Computed values

A C atom (bonded to 3 H and C; one of 3 alike) of intact adsorbed Y(MeCp)3 on (101) face of alpha-cristobalite SiO2 carrying 4.9 hydroxyls per square nanometre as single silanols (coverage 0.61 per nm²) was studied in r2SCAN on r2SCAN+rVV10 geometries, where its Bader atomic charge q(C) in the electronic ground state equals 0.01 e, its q_Bader(C) with the core hole (hole charge included) equals -1.11 e and its Bader electrons gained by the adsorbate upon core-hole creation (overestimates the charge transfer) equals 0.06.